First-principles data

## 4H-SiC, $\mathrm{Si_{i}}$ defect, 4H structure, charge state 0, at the silicon site coordinated by 4 carbon atoms at 1.89 to 1.90 Å
DFT-r2SCAN results
remark: such values missed their lab check; the frozen core may make Si's shifts 10 to 20% too large
Si 2p initial-state CLS (binding-energy scale, perfect-crystal reference) of one atom at a distance of 1.0 Å from the defect centre: -0.58 eV
Si 2p initial-state CLS (binding-energy scale, perfect-crystal reference) of one atom at a distance of 1.1 Å from the defect centre: -0.44 eV
initial-state ΔE$_{B}$(Si 2p) w.r.t. perfect crystal (avg. of 3 atoms at r = 2.9 Å from defect center, lower-valued of 2 site types at this r): 0.20 eV
initial-state chemical shift of the silicon 2p binding energy, referenced to the perfect lattice, for the atom with the higher value of 2 distinct kinds lying 2.9 Å from the centre of the defect: 0.23 eV
initial-state Si 2p BE shift vs. pristine bulk (one atom at 3.3 Å from the defect center, lower-valued of 2 distinct environments there): 0.09 eV
initial-state Si 2p core-level binding energy shift relative to the pristine crystal, averaged over 2 atoms at 3.3 Å from the defect center (higher value of 2 inequivalent site types at that distance): 0.23 eV

## clean (0001) facet of Ru, reaction Ru(EtCp)2 → C14H17Ru* + H* (by C-H scission; Ru(EtCp)2 = bis(ethylcyclopentadienyl)ruthenium) at a full inhibitor layer of isopropanol (bound by iPrOH → C3H7O* + ½ H2; 3.8 per nm²), 1.57 nm² supercell
r2SCAN+rVV10 results
remark: not checked against measurements; an unconfirmed saddle; the inhibitors move aside, over an unknown barrier
E$_{TS}$ relative to the separated reactants: 0.28 eV
reaction barrier from the adsorbed state: 0.92 eV
TS energy on the inhibited surface relative to that on the uninhibited surface, each at its best site: 2.58 eV